{"formula": "orthorhombic InCs2Sb2", "sg": "Pnma", "xc": "r2SCAN+rVV10", "shear modulus [GPa]": 7, "Young's modulus of elasticity [GPa]": 19}
{"formula": "tetragonal GaCuCl4", "sg": "P-42c", "xc": "DFT-HSE06", "theoretical energy band gap [eV]": 3.8}